The recoil ejection of HfCl from the surface of amorphous HfO2 with 6.7 OH per nm², then modified (OH replaced by Cl: 3.3 per nm²) (kick along the outward normal to the group HfCl as a whole with ligands that it shared with its neighbours, which has 5 Hf-O, 1 Hf-Cl and 1 Cl-Hf bonds to the surface and whose Hf lies 3.39 Å below the highest atom, 1.19 nm² cell at 0 K, one trajectory after a recoil of 14.33 eV, the departing fragment being the kicked atoms with any ligands that hung on them, less any that have broken away) was studied in r2SCAN molecular dynamics (remark: may be off, as the trajectory didn't conserve energy well; a learned potential made the glass), where its F_restore on the departing fragment, t = 14.8 fs equals 7.17 eV/Å, its F_restore on the departing fragment, t = 31.3 fs equals 7.24 eV/Å, its F_restore on the departing fragment, t = 52.3 fs equals 4.79 eV/Å, its F_restore on the departing fragment, t = 77.8 fs equals 2.14 eV/Å, its F_restore on the departing fragment, t = 107.8 fs equals 1.33 eV/Å and its F_restore on the departing fragment, t = 140.8 fs equals 0.88 eV/Å.